formula	space group	case	functional	remark	result
Al2O3 on (0001) GaN	-	O atom (bonded to 3 Al at 1.75 to 2.05 Å; 2.9 Å from the defect's centre; 5.1 Å into the amorphous Al2O3 from the interface at the Ga face (0001) of GaN) at an O vacancy (charge 0; 3.6 Å into the amorphous Al2O3 from the interface at the Ga face (0001) of GaN) in a stack	HSE06 ΔSCF	atoms' shifts narrowly missed their lab check; one small model of the interface; the glass has partly ordered	O 1s binding energy shift with respect to the same atom without the defect -0.37 eV
amorphous phase of In-Ga-Zn-O with 2:1:2 cation stoichiometry	-	Zn atom (bonded to 4 O; 2.63 Å from the defect) at interstitial H (charge -1; as a hydroxyl; nearest metals Zn at 2.4 Å, Zn at 2.4 Å, Zn at 2.6 Å, In at 2.9 Å and In at 3.0 Å)	DFT-r2SCAN	not checked against measurements; a learned potential made the glass; it may ionize in a larger cell; metals trap two of the electrons, and in HSE06 such forms are almost never as stable as charge +1; includes a lasting rearrangement of the glass; without the cell's charged background, about 0.2 eV higher per unit of positive charge; with the core hole its sign may differ	initial-state Zn 1s core-level shift (CLS) from the mean Zn binding energy in the defect-free film -0.17 eV; change in the atom's initial-state Zn 1s binding energy on introducing the defect -0.03 eV
α-quartz silica	P3221, No. 154	Mg replacing Si adjacent to P replacing Si, charge 0, spin 1/2, about C1 symmetry, nucleus: Mg with 4 O at 1.83 to 1.99 Å, part of the defect, 1.99 Å from the atom with the most spin	DFT-HSE06	HSE06, which gave the structure, may spread the hole too far; the isotropic part lacks core polarization	principal value of A(²⁵Mg) with the lowest magnitude 2.90 MHz; intermediate-magnitude principal value of the ²⁵Mg hyperfine tensor 3.54 MHz; principal value of A(²⁵Mg) with the greatest magnitude 3.59 MHz
TiN (titanium nitride)	-	Re replacing Ti	RPBE	not checked against measurements	trace of the relaxation volume tensor 0.7 Å^3; rate of change of formation energy with (001) in-plane biaxial tensile strain -17 meV/%; dE_f/dε (uniaxial stress ∥ [100], tensile ε > 0) -7 meV/%
CH3CO(ads) → CH2CO(ads) + H(ads) on Ir(111) at a CO precoverage of 7.8 nm⁻²	-	supercell area of 1.03 nm²	harmonic transition-state theory on optB88-vdW//rev-vdW-DF2	the same calculation in rev-vdW-DF2 missed its lab check on clean surfaces' barriers; the layer rearranges into a higher form than its reference, and a lower one may exist	log10(kf/s⁻¹) at 200 °C -1.6; log10(kf/s⁻¹) at 300 °C 0.9; log10(kf/s⁻¹) at 400 °C 2.6; log10 of the site-normalized backward rate constant in s⁻¹ at unit coverages, 300 °C 6.0
Si-terminated HfSi(210) (lattice constants b < c < a) with adsorbed SiI3CH3	-	-	detailed balance with unit sticking on optB88-vdW//rev-vdW-DF2	the same calculation in rev-vdW-DF2 missed its lab check on binding energies; an adsorbate has partly split; some starts fell apart, so it may be short-lived	log10 of the rate constant for desorption in s⁻¹ at 200 °C -8.2; log10 of the rate constant for desorption in s⁻¹ at 300 °C -3.8; log10 of the rate constant for desorption in s⁻¹ at 400 °C -0.8
phosphorus-doped oxide (PSG) with 1 P per 8 Si (Si32P4O74 cell)	-	reaction Si-O + H2 → Si-H + H-O of one molecule with one Si-O bond, one bond chosen as representative, 1.63 Å long, coordination 4 O at the attacked Si and 2 Si at the leaving O, angle at that O 130°	r2SCAN+rVV10	this method missed its lab check on reaction energies; the glass is a bond-switching model	ΔEr with respect to the isolated gas molecule and the empty glass host (exothermic if < 0) 1.45 eV
gaseous FeF2⁻	-	quartet, anion of: iron difluoride	ωB97X-D3(BJ)	-	E_ZPE 0.087 eV
adsorbed ZrCl4 on bare W(110)	-	molecular adsorption, coverage 0.88 nm⁻²	r2SCAN+rVV10	partly dissociated, with a bond stretched by over 18%	net charge of the adsorbed species by Bader partitioning -1.02 e; ΔΦ -0.63 eV
gas-phase ion-pair formation e⁻ + EtOH → CH2CH2OH⁺ (rearranged) + H⁻ + e⁻	-	parent molecule: ethanol	ωB97M-V//ωB97X-D3(BJ)	not checked against measurements	thermochemical threshold at 0 K 9.83 eV
YRu2Si2	I4/mmm	-	RPBE + Boltzmann transport	the same calculation in r2SCAN missed its lab check	ρa(373 K), phonon-limited 26.2 μΩ·cm; electrical resistivity due to phonon scattering at 373 K, current along c 15.3 μΩ·cm; phonon-limited electrical resistivity at 373 K, averaged over directions 21.2 μΩ·cm
amorphous gallium zinc oxide with an atomic Ga:Zn ratio of 1:1	-	hydroxyl's O at interstitial H (charge -1; with two electrons trapped on metals)	HSE06 ΔSCF on r2SCAN geometries	a learned potential made the glass; some sites may ionize in a larger cell; most sites include a lasting rearrangement of the glass; most sites are probably less stable than at charge +1	1-standard-deviation spread of the O 1s XPS chemical shift over 8 sites 0.30 eV
Si (silicon)	P63/mmc, No. 194	In substituting for Si at the I3-type (T2) stacking fault on the (0001) plane, charge state -1, relative to its bulk site	HSE06 on r2SCAN geometries (VASP)	not checked against measurements	site energy at 1.2 Å from the fault center (hexagonal stacking) 0.025 eV; E_site at d = 2.0 Å from the fault center (cubic layer) 0.066 eV
gaseous Sc(NH2)	-	name: amidoscandium	PBE0-D3(BJ)//ωB97X-D3(BJ)	-	triplet energy relative to the singlet (without ZPE) 0.16 eV
CuAl2 (copper dialuminide)	I4/mcm, No. 140	freestanding 2.9 nm thick membrane with (100) surface orientation, made, atomic layers: 29, termination: Al on both faces, as-cut spacing to next Al layer: 1.09 Å, temperature: 300 K, transport direction: [001]	RPBE on rescaled r2SCAN geometries	not checked against measurements	ballistic conductance per unit width 34.3 G₀/nm; area-normalized ballistic conductance 0.900 ×10¹⁵ S/m²; ballistic conductance per area normalized to the bulk value 0.797; conductivity relative to bulk at the same constant relaxation time 0.649
amorphous phase of In-Ga-Zn-O with 3:1:2 cation stoichiometry	-	In atom (bonded to 6 O at 2.08 to 2.53 Å), defect-free, melt-quenched sample 3	LAK on r2SCAN geometries	such values missed their lab check, which had only other elements; a learned potential made the glass	¹¹⁵In quadrupole coupling C_Q (eQV_zz/h) 208 MHz
amorphous In-Ga-Zn oxide (In:Ga:Zn = 10:1:1)	-	Ga atom (with a share of the trapped electrons; neighbours O at 1.85 and 1.86 Å; nearest metal In at 2.90 Å; 2.86 Å from the defect) at an O vacancy holding one H (charge -1; as H on metal; the missing O was bonded to 3 In; nearest metals In at 2.1 Å, In at 2.2 Å, In at 2.4 Å, Ga at 2.9 Å and In at 3.5 Å)	LAK ΔSCF on r2SCAN geometries	not checked against measurements; a learned potential made the glass; it may ionize in a larger cell; metals trap two of the electrons, and in HSE06 such forms are almost never as stable as charge +1; includes a lasting rearrangement of the glass; without the cell's charged background, about 0.2 eV higher per unit of positive charge	gallium 2p core-level binding energy minus its mean value in the film without defects -0.44 eV
I atom transfer from adsorbed SiI3 to the Si-terminated C54-TiSi2(111) surface, leaving SiI2*	-	-	harmonic transition-state theory on RPBE//rev-vdW-DF2	-	log10(kf/s⁻¹) at 200 °C 12.1; log10(kf/s⁻¹) at 300 °C 12.2; log10(kf/s⁻¹) at 400 °C 12.2; log10 of the site-normalized backward rate constant in s⁻¹ at unit coverages, 300 °C 9.8
gas-phase dissociation Co(NMe2) → Co + NMe2	-	-	B2GP-PLYP-D3(BJ)//ωB97X-D3(BJ)	not checked against measurements; a ground state's spin is unsure	ΔE_diss(0 K) 1.84 eV
β-silicon nitride	P63/m, No. 176	B replacing Si adjacent to O replacing N, charge 0, Cs symmetry, local vibrational mode: the only one, mainly a stretch of N-B	DFT-r2SCAN	may lie within the host's longitudinal optical band	change in harmonic wavenumber when the defect's boron-11 atom is replaced by boron-10 27.8 1/cm; harmonic ¹⁴N → ¹⁵N isotope shift for an N atom 1.47 Å from the defect B atom -8.6 1/cm
reaction Mo(CH3C(CH2)(CH3)N)((CH3)3CN)(N(CH3)2)2* → Mo((CH3)3CN)(N(CH3)2)2* + CH3C(CH2)(CH3)N* on Mo(321)	-	-	RPBE//rev-vdW-DF2	this method puts whole depositions too far uphill	energy of reaction with all species adsorbed separately -1.70 eV
gas-phase reaction cyclo[C(CH3)(SiH3)CHCHCHCH] → cyclo[C(CH2)CHCHCHCH] + SiH4	-	-	transition-state theory on ωB97M-V//PBE0-D3(BJ) with Lindemann falloff	this method missed its lab check on main-group rates	common logarithm of the gas-phase rate coefficient in s⁻¹ at 300 °C, N2 pressure 100 Pa -14.0
non-crystalline HfO2 with 6.7 surface OH groups per square nanometer	-	reaction [C2H3O2]* + Hf(MeCp)2Me2 → Me* + [C2H3O2]Hf(MeCp)2Me* (Hf(MeCp)2Me2 = dimethylbis(methylcyclopentadienyl)hafnium) at a full inhibitor layer of acetic acid (bound by AcOH + OH* → C2H3O2* + H2O; 6.7 per nm²), 1.19 nm² slab cell, gas phase at 10 Pa	transition-state theory on HSE06-D3(BJ)//r2SCAN+rVV10	not checked against measurements; from a constrained structure, not a true saddle; one patch of a glass that a learned potential made; other bonds change too; with estimated vibrations	log10 of the backward rate constant (s⁻¹) at 250 °C 9.0
gaseous SnF2(OH)⁺	-	singlet, cation of: difluoro(hydroxo)tin	ωB97X-D3(BJ)	-	Sn partial atomic charge (Hirshfeld) 1.31 e; Hirshfeld charge on each F atom -0.15 e; Hirshfeld charge on the hydroxyl group 0.01 e